Task: estimate the PBEsol result for ordered SrHf0.5Zr0.5O3 (Fm-3m, #225).
Answer: ΔE_f -3.39 eV per atom

Q: What does BLYP give for MnFePd6 (P4/mmm) (remark: doubtful: it includes the strain energy of another functional's geometry)?
A: The ΔE_f is -0.18 eV per atom.

Task: estimate the LDA result for ordered Sc0.5In0.5N (P4/mmm, #123).
Answer: elastic tensor component C33 321.5 GPa and elastic tensor component C44 133.4 GPa

Q: What does PBEsol give for K3ClBr2 (P-6m2, #187)?
A: The mass per unit volume is 2.571 g/cm³, the average nearest-neighbor distance is 3.216 Å, the lattice parameter along the a axis is 4.429 Å, the c-axis length is 11.88 Å and the K-site bond length averaged over the 6 nearest neighbours is 3.235 Å.

Task: estimate the CHGNet 0.3.0 (machine-learned potential) result for LaCuSTe (P2_1/c, #14) (-0.75% biaxial strain in the (010) plane).
Answer: strain-induced change in total energy 0.412 meV per atom and average in-plane stress (tensile positive) -0.365 GPa

Task: estimate the PET-OMat-S (machine-learned potential) result for GeSi2 (Cm, #8).
Answer: V/N 21.4 A^3/atom

Q: What does rev-vdW-DF2 give for SnMgO2 (Imma, #74) (+2% biaxial strain in the (001) plane)?
A: The lattice parameter along the a axis is 5.631 Å, the b-axis lattice constant is 5.686 Å, the c-axis length is 8.579 Å, the mass per unit volume is 4.232 g/cm³, the average nearest-neighbor distance is 2.081 Å and the shortest O–neighbor distance in the first coordination shell is 2.024 Å.

Task: estimate the PET-OMat-S (machine-learned potential) result for HgSnSe2 (R-3m, #166) (remark: without LO-TO splitting).
Answer: top zone-centre optical mode 123 cm⁻¹

Q: What does PBE give for gold trisulfide (Fdd2, #43) (remark: doubtful)?
A: The ΔE_f is 0.07 eV per atom.

Q: What does PET-OMAD-S (machine-learned potential) give for Sc2InBN4 (P3m1, #156)?
A: The V/N is 12.6 A^3/atom.

Q: What does r²SCAN give for Sc2O2Te (I4/mmm, #139)?
A: The mass per unit volume is 5.076 g/cm³, the average nearest-neighbor distance is 2.339 Å, the lattice parameter along the a axis is 3.721 Å, the c-axis length is 11.79 Å and the Sc-site bond length averaged over the 4 nearest neighbours is 2.102 Å.

Task: estimate the rev-vdW-DF2 result for MoCoNi2 (Pmmm, #47) (remark: not the ground state).
Answer: magnetic moment 0.00 Bohr magnetons per atom